DFT results

At the hybrid DFT (HSE06) level, CsAs3O8 (C2/c, #15) shows a calculated band gap of 4.65 eV.

At the hybrid DFT (HSE06) level, LaMo2SbO9 (C2/c, #15) shows a calculated band gap of 4.49 eV.

According to r2SCANh, Sn24Ge7O37(SeO3) (P1, #1) has a calculated band gap of 2.60 eV.

According to r2SCAN+U, SrCu2O3 (Cmmm) has a calculated band gap of 1.68 eV.

According to DFT (r2SCAN), LiSrP (P63/mmc, #194) has a calculated band gap of 1.74 eV.

According to hybrid DFT (HSE06), In3Ga5O12 (Ia-3d) has a calculated band gap of 3.39 eV.

According to hybrid DFT (HSE06), PtCd7Sb16 (I222, #23) has a calculated band gap of 0.16 eV.

At the hybrid DFT (HSE06) level, Cs2Pd3S4 (Fmmm, #69) shows a calculated band gap of 2.39 eV.

According to hybrid DFT (HSE06), LiCuCO3 (Ibca, #73) has a calculated band gap of 4.25 eV.

According to hybrid DFT (HSE06), RbTa(PO4)2 (C2/m, #12) has a calculated band gap of 5.12 eV.

At the hybrid DFT (HSE06) level, 9R-BaMnO3 (R-3m, #166) shows a calculated band gap of 3.66 eV.

At the hybrid DFT (HSE06) level, LiAlTiO4 (P4322, #95) shows a calculated band gap of 4.72 eV.